When a Ga atom (bonded to 4 O; 3.11 Å from the defect) at an O vacancy (charge 0; the missing O was bonded to 1 In and 2 Zn; nearest metals In at 1.7 Å, Zn at 1.7 Å, Zn at 2.9 Å, Ga at 3.1 Å and Ga at 3.3 Å) in amorphous InGaZnO4 of low density (5.24 g/cm³) is calculated with r2SCAN (remark: not checked against measurements; a learned potential made the glass; with the core hole its sign may differ), the Ga 1s XPS binding energy shift (initial-state approximation) referenced to the mean of all Ga sites in the defect-free film is 0.32 eV and the initial-state chemical shift of the Ga 1s XPS binding energy from the same atom's defect-free value is 0.22 eV.